According to transition-state theory on RPBE with r2SCAN+rVV10's prefactor, an isolated Cu atom adsorbed on Ru(0001) covered by two pseudomorphic Al overlayers (remark: not checked against measurements; the adatom is metastable, as it's lower once it enters or rearranges the surface; the added element's arrangement is assumed; the prefactor is assumed, and may be tenfold off; only a scale, as the barrier is under 3 kT) has an atomic exchange rate per path, adatom with surface atom, at 25 °C of 2.7e+12 s⁻¹, an atomic exchange rate per path, adatom with surface atom, at 100 °C of 2.7e+12 s⁻¹, an atomic exchange rate per path, adatom with surface atom, at 250 °C of 2.7e+12 s⁻¹ and an atomic exchange rate per path, adatom with surface atom, at 400 °C of 2.7e+12 s⁻¹.

At the transition-state theory on r2SCAN+rVV10 level, a single Mo adatom on two layers of pseudomorphic Ru on Cu(111) (remark: not checked against measurements; the adatom is partly embedded, or the surface buckles under it; probably depends on the cell's size; the slab's magnetism may be an artefact; the added element's arrangement is assumed; the prefactor is assumed, and may be tenfold off) shows an atomic exchange rate per path, adatom with surface atom, at 25 °C of 2.8e-08 s⁻¹, an atomic exchange rate per path, adatom with surface atom, at 100 °C of 0.00043 s⁻¹, an atomic exchange rate per path, adatom with surface atom, at 250 °C of 27 s⁻¹ and an atomic exchange rate per path, adatom with surface atom, at 400 °C of 14000 s⁻¹.

At the transition-state theory on r2SCAN+rVV10 level, a Mo adatom on W(100) (remark: this method missed its lab check on barriers; the slab's magnetism may be an artefact; the prefactor is assumed, and may be tenfold off) shows an atomic exchange rate per path, adatom with surface atom, at 25 °C of 6.5e-28 s⁻¹, an atomic exchange rate per path, adatom with surface atom, at 100 °C of 6.6e-20 s⁻¹, an atomic exchange rate per path, adatom with surface atom, at 250 °C of 9e-11 s⁻¹ and an atomic exchange rate per path, adatom with surface atom, at 400 °C of 1e-05 s⁻¹.

At the transition-state theory on RPBE with r2SCAN+rVV10's prefactor level, an isolated Mo adatom on Mo(110) with 0.25 ML of Ge substituted into the surface layer (remark: not checked against measurements; the added element's arrangement is assumed; the prefactor is assumed, and may be tenfold off) shows an atomic exchange rate per path, adatom with surface atom, at 25 °C of 2000 s⁻¹, an atomic exchange rate per path, adatom with surface atom, at 100 °C of 120000 s⁻¹, an atomic exchange rate per path, adatom with surface atom, at 250 °C of 1.4e+07 s⁻¹ and an atomic exchange rate per path, adatom with surface atom, at 400 °C of 1.9e+08 s⁻¹.